First-principles data

With SCAN, we obtain for the aluminum indium gallium phosphide AlIn₂GaP₄ (space group Pm) a mixing enthalpy with respect to Pm In₃GaP₄ and Pm Al₃GaP₄ of -1.910 meV per atom.